First-principles data

| compound | symmetry | case | method | remark | result |
|---|---|---|---|---|---|
| NbN | P-6m2 | Ni migration by the vacancy mechanism, on N's site, paired with a vacancy of N | optB86b-vdW on r2SCAN geometries | not checked against measurements | impurity–vacancy binding energy (positive if attractive) 0.74 eV |
| amorphous InGaZnO_x (In/Ga/Zn molar ratio 4/1/1) | - | In atom (bonded to 6 O; 3.73 Å from the defect) at interstitial H (charge -1; as H on metal; nearest metals Zn at 1.6 Å, In at 1.9 Å, Ga at 2.8 Å, In at 2.9 Å and Ga at 3.0 Å) | HSE06 on r2SCAN geometries | such values missed their lab check, which had only other elements; a learned potential made the glass; usually not the lowest form at this charge; includes a lasting rearrangement of the glass; the sign means little, as η is near 1 | ¹¹⁵In nuclear quadrupole coupling constant (C_Q) -118 MHz |
| Si0.5Ge0.5(100)(2×1) surface with one chlorine atom bonded to each end of every dimer | - | O atom (in C4H10AlO; bonded to C and Al) of reacted AlMe2(OiPr) (split into C4H10AlClO (with Cl from the slab, with no bond to the surface) and CH3 (on Ge)), at a coverage of 0.82/nm² | r2SCAN ΔSCF on r2SCAN+rVV10 geometries | not checked against measurements; one random arrangement of the alloy; other products may be lower | O 1s core-electron binding energy shift (ΔCEBE) from O bonded to both C and Al in an isolated (CH3)2AlOCH(CH3)2 molecule -0.47 eV; initial-state part of the O 1s shift (relative to O bonded to C and Al in gaseous AlMe2(OiPr)) 0.64 eV; final-state (screening) part of the O 1s shift (relative to O bonded to C and Al in gaseous AlMe2(OiPr)) -1.11 eV |
| β-Si3N4(0001) with 6.0 NH2 and 6.0 NH per nm² | - | band of the bend of NH bonded to two Si (mixed with the wag of NH2 bonded to Si; the lower in wavenumber of 2 such; one mode per cell) at the reacting site after the step N-H* + MoCl5 → N-MoCl4* + HCl, 1.5 nm² cell | GGA-PBEsol | not checked against measurements; other bonds also changed, which the equation doesn't show; the product may have lower forms; less sure, as it couples to atoms that were held | infrared band strength per cell for out-of-plane polarisation 2.6 km/mol |
| chlorine transfer from adsorbed SiClF to the Si-terminated HfSi(210) surface (b < c < a setting) to form adsorbed SiF | - | - | harmonic transition-state theory on r2SCAN+rVV10//rev-vdW-DF2 | the same calculation in rev-vdW-DF2 missed its lab check on barriers | decadic logarithm of the forward rate coefficient in s⁻¹ at 200 °C 10.5; decadic logarithm of the forward rate coefficient in s⁻¹ at 300 °C 10.9; decadic logarithm of the forward rate coefficient in s⁻¹ at 400 °C 11.2; log10 of the reverse rate constant in s⁻¹ at 300 °C, per site at unit coverages 11.0 |
| hydroxylated tetragonal SrTiO3(001) surface with SrO termination in reconstructed form, carrying OH that bridge two Sr and lattice OH, after 6.6 OH per nm² were exchanged for Br | - | reaction OH(surface) + 1/2 Br2(g) → Br(surface) + 1/2 O2(g) + 1/2 H2(g), in-plane supercell area: 1.21 nm2 | r2SCAN+rVV10 | not checked against measurements; a rebuilt layer, which a real surface needn't reach | average ΔE of reaction over the coverage range from zero to the present coverage 1.24 eV |
| amorphous In-Ga-Zn oxide (In:Ga:Zn = 1:1:2) | - | O atom (neighbours Zn at 1.87 Å (which has 4 O), Zn at 1.90 Å (4 O), In at 2.09 Å (5 O)), defect-free, quenched sample 8, 1 eV broadening, energy scale calibrated to ZnO's measured peak | r2SCAN with half a core hole | such values missed their lab check; a learned potential made the glass | oxygen K-edge XAS onset (0.25 Mb cross-section threshold) 531.62 eV; intensity-weighted mean energy of the O K-edge absorption (528–548 eV) 538.58 eV; E_peak (O K-edge XAS, peak 1 of 4) 533.3 eV; photon energy of O K-edge absorption peak 2 of 4 538.5 eV; position of the 3rd of 4 oxygen K-edge X-ray absorption peaks 541.4 eV; E_peak (O K-edge XAS, peak 4 of 4) 545.9 eV |
| reaction Si2H6* → 2 SiH3* on Si-terminated tetragonal WSi2(112) precovered with 9.6 CO per nm² | - | periodic surface cell of 1.24 square nanometres | harmonic transition-state theory on r2SCAN+rVV10//rev-vdW-DF2 | the same calculation in rev-vdW-DF2 missed its lab check on clean surfaces' barriers; the layer has a lower arrangement that the search missed; the saddle has no imaginary mode on a rigid slab; the surface itself rearranges; counts from the reactant's rearranged layer; the top may be too high, as its layer is in a higher form than the reactant's; the search may have missed a lower arrangement of the layer; may include a further rebuilding of the surface; the layer is metastable; DFT didn't follow the whole path | log10 γ (reaction probability per gas-phase collision with the surface, no blocking by the layer, 300 °C) -18.3 |
| polar Pca2₁ phase of HfO2 with 12.5 cat.% Ce | - | 0% biaxial strain relative to the polar phase's (111) plane, lowest-energy orientation for this phase, one Hf28Ce4O64 SQS cell | HSE06 on r2SCAN+rVV10 geometries | not checked against measurements | relative energy with respect to the ferroelectric Pca2_1 film 0.0 meV per formula unit |
| Mo(CO)6/wz-ZnO(10-10) (clean) | - | adsorbed without dissociation, 0.75/nm² | r2SCAN+rVV10 | - | shortest Mo_ads–Zn_surf bond distance 2.85 Å; shortest O_ads–Zn_surf bond distance 2.05 Å; shortest C_ads–O_surf bond distance 1.37 Å; largest change in d(Mo–C) from the free to the adsorbed molecule 0.196 Å; largest change in d(C–O) from the free to the adsorbed molecule 0.100 Å |
| gas-phase dissociative electron attachment e⁻ + Mo(NtBu)(OH) → Mo(NtBu) + OH⁻ | - | - | CCSD(T)//ωB97X-D3(BJ) | not checked against measurements; some of this molecule's thresholds have a large triples correction; a ground state's spin is unsure; spin-contaminated | reaction threshold energy from thermochemistry at 0 K 3.25 eV |
| bare a-Al2O3 | - | surface Al atom (bonded to 3 O, and to N of the adsorbate; 0.1 Å below the adsorbate-free surface's top heavy atom) beside intact adsorbed SiMe3(NMe2), at a coverage of 0.90/nm² | r2SCAN ΔSCF on r2SCAN+rVV10 geometries | its lab check passed, but had no case like this; one small patch, and a learned potential made the glass; at best metastable, as a reacted form is lower | Al 2p3/2 relative binding energy (substrate line set to zero) -1.00 eV; Al 2p3/2 core-level shift excluding final-state screening, relative to the same line of the substrate -1.12 eV; screening component of the substrate-referenced aluminum 2p3/2 binding-energy shift 0.12 eV |